## Al3As2Sb (space group Pm), neutral Sb vacancy (site 1 of 2), 48-atom cell, from the pure elements
PBEsol+D3(BJ) results
remark: doubtful: it includes the strain energy of another functional's geometry
E$_{f}$: 3.3 eV

## CsTl2NbTe4 (space group I-42m), (100) surface, 16.4 Å film
HSE06 results
calculated direct gap E$_{g}$,dir: 1.941 eV

## monoclinic Ta$_{3}$Mo$_{8}$ (space group C2/m), (1 1 0) facet, 8.3 Å film
PBEsol results
density of states within about 0.2 eV of the Fermi energy: 0.803 states/eV per atom

## monoclinic Li$_{2}$MgIrO$_{4}$ (space group P2/m), neutral point defect V$_\text{Mg}$, 32-atom cell, from the pure elements
r2SCAN results
E$_{f}$: 5.4 eV

## tetragonal TaNb$_{2}$Ge$_{2}$ (space group P4/mbm), (1 0 0) facet, 6.8 Å film
HSE06 results
vacuum work function: 4.2 eV

## monoclinic LaTaO$_{4}$, point defect Pb$_\text{Ta}$, 12.5% Pb
PBEsol results
remark: doubtful: the moment doesn't fit the electron count, so bands are partly filled on this k-mesh
M$_{tot}$ per cell: 0.857 Bohr magnetons
maximum spin magnetic moment on a single atom: 0.120 Bohr magnetons

## tetragonal Cd$_{3}$SnSe$_{4}$ (space group I$\bar{4}$2m), (1 0 0) facet, 12.5 Å film
HISS results
calculated electronic band gap: 1.3 eV

## monoclinic ordered Ba$_{0.5}$Ca$_{0.5}$Mn$_{2}$Bi$_{2}$ (space group Pm)
HSE06 results
remark: not the ground state; doubtful: it relaxed to a cell whose proportions differ from the given one's by over 8%
calculated electronic band gap: 0.0 eV

## orthorhombic K$_{2}$Ag$_{2}$TiS$_{4}$ (space group C222), neutral point defect Ag$_\text{Ti}$, 36-atom cell
r2SCAN+rVV10 results
M$_{tot}$ per cell: 3 Bohr magnetons
maximum spin magnetic moment on a single atom: 0.375 Bohr magnetons

## La2Ir3RhGe4 (space group P-4m2), neutral Ge vacancy (site 1 of 3), 30-atom cell, from the pure elements
SevenNet-l3i5 (machine-learned potential) results
E$_{f}$: 1.7 eV

## rhombohedral Li$_{5}$HF$_{4}$ (space group R$\bar{3}$m), point defect Zn$_\text{Li}$ (site 2 of 3), 1 in 20
HSE06 results
remark: doubtful: it includes the strain energy of another functional's geometry
substitutional energy: 3.8 eV

## tetragonal Mg$_{4}$PdAl (space group I422), (1 0 0) facet, 10.1 Å film
MS-B86bl results
remark: doubtful
density of states within about 0.2 eV of the Fermi energy: 0.446 states/eV per atom

## orthorhombic ordered W$_{0.25}$Mo$_{0.75}$SSe (space group Pmm2), neutral point defect Se$_\text{Mo}$ (site 1 of 3), 24-atom cell, from the pure elements
r2SCAN+rVV10 results
E$_{f}$: 6.2 eV

## tetragonal ordered Sn$_{0.25}$Si$_{0.75}$ (space group P$\bar{4}$m2), neutral point defect Sn$_\text{Si}$ (site 3 of 5), 24-atom cell, Sn-rich
BLYP results
remark: doubtful: it includes the strain energy of another functional's geometry
E$_{f}$: 1.0 eV

## monoclinic InSbSe (space group Cm), two-dimensional crystal, 2 layers
HSE03 results
calculated electronic band gap: 1.4 eV

## tetragonal Sc$_{4}$PdGa$_{3}$ (space group P4/mmm), (1 1 0) facet, 4.7 Å film
PET-OMat-S (machine-learned potential) results
specific surface energy: 1.2 J m⁻²

## ZrTi2In5 (space group I4/mmm), neutral In vacancy (next to 6 In, 4 Ti and 2 Zr), 32-atom cell
r2SCAN results
density of states within about 0.4 eV of the Fermi energy: 0.605 states/eV per atom

## Fe$_{2}$AgS$_{3}$, film, in (001) orientation,, about 11 Å thick, with Te for the outermost S
LDA results
density of states within about 0.2 eV of the Fermi energy: 0.822 states/eV per atom
spin polarization around the Fermi energy: -9.45 %
maximum spin magnetic moment on a single atom: 2.084 Bohr magnetons

## Mn2Fe2Co (space group R-3m), (10-11) surface, 6.3 Å film
r2SCAN results
remark: doubtful
vacuum work function: 4.2 eV

## tetragonal ordered W$_{0.5}$Mo$_{0.5}$Si (space group P4mm)
PET-OMat-S (machine-learned potential) results
G$_{Hill}$: 152.6 GPa
Young's modulus E in the Hill approximation: 373.3 GPa
C11: 343.0 GPa
C12: 164.3 GPa
C13: 151.1 GPa
C33: 407.5 GPa

## orthorhombic Cs$_{2}$SeS$_{2}$ (space group Cmc2$_{1}$), point defect Cl$_\text{S}$, 1 in 12
r2SCAN+D3(BJ) results
calculated ε(lowest unoccupied) − ε(highest occupied): 0.594 eV

## tetragonal ordered PbS$_{0.8}$Se$_{0.2}$ (space group I4/m), (1 0 0) facet, 9.4 Å film
SCAN+rVV10 results
IP: 4.8 eV

## hexagonal Zr$_{3}$Ti$_{3}$GaSb$_{2}$ (space group P$\bar{6}$2m)
SevenNet-0 (machine-learned potential) results
bulk elastic modulus: 107 GPa

## monoclinic Zn$_{3}$Mo$_{2}$O$_{9}$ (space group P2$_{1}$/m)
GW (G0W0@r2SCAN) results
calculated maximum gap around the Fermi energy: 5.558 eV
calculated ε(lowest unoccupied) − ε(highest occupied): 5.558 eV